Computed values

With ωB97X-D3(BJ), we obtain for the RuH(PF₃)₄ + H₂O abstraction channel of the gas-phase RuH₂(PF₃)₄ + OH reaction a net atomic charge of Ru in the first product by Hirshfeld partitioning of -0.03 e, a length of the newly formed O–H bond in the second product of 0.96 Å, a Mayer bond index for the O-H bond formed in the second product of 1.00 and a Hirshfeld charge on O in the second product of -0.33 e. With optB88-vdW//rev-vdW-DF2, we obtain for the reaction Al(C2H5)2(EtCp)* → Al(C2H5)2* + (EtCp)* on Al-terminated RuAl(100) (remark: the same calculation in rev-vdW-DF2 missed its lab check; an adsorbate's ring lies on the surface, and has nearly left its metal; no saddle, and the path may rise further; the top lies below the separated reactants or products) an energy of the highest point on the proposed path relative to the adsorbed reactant of 0.07 eV. Calculations on a-In-Ga-Zn-O (In:Ga:Zn = 1:3:2) containing an O_i defect with DFT-HSE06 (remark: a learned potential made the glass; not checked against measurements; it may sooner change its charge at some sites; a lower hop is often missed) yield a standard deviation over sites of the lowest single-hop barrier (charge -2, the spare oxide ion moves on) of 0.46 eV. Calculations on a PKA on the Te sublattice of Sb₂Te₃ (Bi2Te3-type, 3 Sb nearest neighbours, 140 atoms, 0 K, lattice fixed at r2SCAN+rVV10, PKA launched about 3° off [0001], 53° away from a bonded neighbour, passing 2.3 Å from the Te atom lying 3.8 Å ahead, one run with an 11.9 eV PKA) with r2SCAN molecular dynamics yield a potential energy relative to the perfect crystal at 79.61 fs of 5.62 eV, a potential energy relative to the perfect crystal at 116.38 fs of 7.91 eV, a potential energy relative to the perfect crystal at 176.38 fs of 8.82 eV, a potential energy relative to the perfect crystal at 266.38 fs of 7.77 eV, a potential energy relative to the perfect crystal at 393.88 fs of 6.79 eV and a potential energy relative to the perfect crystal at 591.6 fs of 6.01 eV. With rev-vdW-DF2, we obtain for Rh(acac)(CO)2 adsorbed on Rh(211) precovered with 7.3 CO per nm² (1.78 nm² cell, acac: acetylacetonate) a minimum Rh-Rh bond length between adsorbate and surface of 2.63 Å, a shortest O-Rh distance (adsorbate O, surface Rh) of 2.21 Å, a shortest C-Rh distance (adsorbate C, surface Rh) of 1.93 Å, a longest intra-adsorbate C-C bond length of 1.50 Å, a d_max(Rh-O) within the adsorbate of 2.16 Å and a d_max(C-O) within the adsorbate of 1.30 Å. With rev-vdW-DF2, we obtain for the reaction Ru(acac)3* → Ru(acac)2* + acac* on Ru(0001) precovered with 13.2 Al per nm² (1.59 nm² cell, acac: acetylacetonate) (remark: the surface itself rearranges; the search may have missed a lower arrangement of the layer; DFT didn't follow the whole path) a Ru-O separation at the saddle point for the dissociating bond of 2.05 Å, a transition-state imaginary-mode wavenumber with immobile slab atoms, sign dropped of 113 cm-1 and a ZPE difference between transition state and initial state of -0.03 eV. With HISS, we obtain for S on N's site next to interstitial H in wurtzite GaN (P63mc) (net spin 0 μB at charge +2 and 1 μB at charge +1) (remark: one charge is never the lowest (negative U); the pair isn't bound at some charges; such values missed their lab check) a vertical optical ionization energy, electron to the conduction band, initial charge state +1 of 1.69 eV and a vertical emission energy for radiative hole capture at charge state +1 of 2.37 eV. Calculations on a Ga atom (bonded to 5 O at 1.87 to 2.06 Å) in amorphous In-Ga-Zn-O (In:Ga:Zn = 1:4:1) (pristine structure from quench run 6) with DFT-r2SCAN (remark: such values missed their lab check; a learned potential made the glass) yield a ⁷¹Ga C_Q of -11.6 MHz and an electric field gradient asymmetry parameter of 0.61. Calculations on the band of the skeletal bend at CH bonded to two C and Ru (2 modes per cell) at the reacting site before the step O-Ru(C5H5)(CO)2* + H2O → O-Ru(OH)(CO)2* + CpH (earlier: RuCpEt(CO)2 binds at O-H and loses Et as C2H6) on OH-terminated α-cristobalite SiO₂(101) with 4.9 single Si-OH groups per nm² (in-plane cell area of 1.6 nm²) with DFT-PBEsol (remark: not checked against measurements) yield an infrared intensity per cell for polarization perpendicular to the surface of 14 km/mol. With PBE0-D3(BJ)/SMD//B3LYP-D4, we obtain for NH₃-promoted aqueous hydrolysis of the Si-H bond of the native-oxide-on-silicon model cluster Si(OSiH₃)₂(SiH₃)-H (1 M etchant, 3 more waters treated explicitly, associative channel) (remark: this method missed its lab check) a ΔG of the reactant complex vs. separated reactants (25 °C) of 32.9 kJ mol⁻¹, an activation free energy ΔG‡ from the isolated reactants to TS1 at 25 °C (H transfer with formation of the Si-O bond) of 44.8 kJ mol⁻¹, a ΔG of the adduct intermediate with respect to the separate reactants at 25 °C of 27.7 kJ mol⁻¹, a Gibbs free energy ΔG at 25 °C of the second transition state, in which the Si–H bond breaks and hydrogen is transferred, referenced to infinitely separated reactants of 54.4 kJ mol⁻¹ and a G(product complex) − G(separated reactants) at 25 °C of -75.7 kJ mol⁻¹. With ωB97M-V//r2SCAN+rVV10, we obtain for the etch step *Ga + *PH2 + HCl(g) → *Ga-Cl + PH3(g) (HCl turning PH2 into PH3; once the site has reacted with 2 HCl) on bare GaP(110) surface (surface area of 1.25 nm² per cell) (remark: not checked against measurements) an energy of adsorption before the reaction step (negative if bound) of -0.38 eV, an energy of reaction between the separated reactants and the separated products of 0.62 eV, an energy of the separated products relative to the separated reactants, at the most favourable site found of -0.80 eV and a ΔE_rxn (separated reactants → adsorbed products, before desorption) of -0.39 eV. With harmonic transition-state theory on r2SCAN+rVV10//rev-vdW-DF2, we obtain for the reaction CuI* + Al* → AlI* + Cu* on Cu(111) (remark: the same calculation in rev-vdW-DF2 missed its lab check on barriers; the saddle is only one stage's, and another may be higher; a lower minimum lies just before the saddle; DFT didn't follow the whole path) a log10 of the forward rate constant in s⁻¹ at 200 °C, per site at unit coverages of 12.7, a log10 of the forward rate constant in s⁻¹ at 300 °C, per site at unit coverages of 12.6 and a log10 of the forward rate constant in s⁻¹ at 400 °C, per site at unit coverages of 12.5.